Formula & Case & Method & Remark & ΔE$_{removal}$ at the most favorable site found, with any ligands drawn from the surface [eV] \\
\hline
initially clean Ge(100)-p(2×2) with buckled dimers after adsorption of 4.7 I atoms per nm² & removal of one surface atom as GeI2(g), surface unit cell of 1.28 nm² & r²SCAN+rVV10 & not checked against measurements; an upper bound & 3.86 \\